DFT results

* W2Se3S, atomically thin sheet, both in-plane lattice constants changed by +4.8%: r2SCAN directionally averaged hole effective mass (harmonic mean) 1.244 m_0, E_strained − E_unstrained 66.35 meV per atom, average in-plane stress (tensile positive) 6.574 N/m
* BaCuP [P63/mmc]: PBEsol volume per atom 22.5 Å^3/atom
* CdHgSSe [R3m], biaxial ε∥ = -1.5%, (0001) plane: HSE06 calculated lowest direct bandgap 0.793 eV
* GaAlPAs [P3m1], (0001) in-plane biaxial strain of +1%, no out-of-plane cell relaxation: GLLB-SC electron effective mass 0.16 m_0
* Sc2Te2Se [I-4m2]: PBE formation enthalpy -1.10 eV atom⁻¹
* B2Al4N3Sb3 [P3m1]: PET-MAD-S 1.6 (machine-learned potential) (remark: doubtful: it includes the strain energy of another functional's geometry) formation enthalpy -0.05 eV atom⁻¹
* TiMo [Cmmm], pressure: 16 GPa: EAM (force field) (remark: doubtful: it relaxed to a cell whose proportions differ from the given one's by over 8%) volume per atom 15.3 Å^3/atom
* SnSiGe2 [P-4m2]: PBE volume per atom 25.7 Å^3/atom
* CdZnO2 [P3m1], biaxial ε∥ = +2.4%, (0001) plane: PBE E_strained − E_unstrained 6.282 meV per atom, mean in-plane stress σ∥ (positive = tensile) 2.979 GPa
* AlFeO3 [R3c]: MACE-MPA-0 (machine-learned potential) (remark: not the ground state; without LO-TO splitting) maximum zone-center phonon frequency (no LO-TO splitting) 614 cm-1
* Ga3Te [Fm-3m]: PW91 mean density of states in a window of roughly ±0.2 eV centred on EF 0.604 states/eV per atom
* MoSSe [P-6m2]: PBE (remark: doubtful: it includes the strain energy of another functional's geometry) formation enthalpy -0.76 eV atom⁻¹